Calculated properties

Q: What does rVV10 give for AlSeH (P1) (remark: doubtful: the differences between the cells may be largely numerical noise or rounding; without LO-TO splitting)?
A: The top zone-centre optical mode is 4273 cm-1.

Q: What does r2SCAN give for CoNiGeSi3 (R3m) (-0.8% uniaxial strain along [0001]) (remark: without LO-TO splitting)?
A: The top zone-centre optical mode is 392 cm-1.